HSE06 predicts that the Pt interstitial (Pt(i)) in diamond cubic elemental silicon (Fd-3m, cubic) (charge +1, spin 1/2, about C2h symmetry, nucleus: Si with 4 Si at 2.35 to 2.37 Å, 3.75 Å from the atom with the most spin, mean of 4 alike) (remark: probably depends on the cell's size) has a net spin on the atom (in its Voronoi cell) of 0.011 electrons, a net s spin on the atom (in its PAW sphere) of 0.001 electrons and a net p spin on the atom (in its PAW sphere) of 0.005 electrons.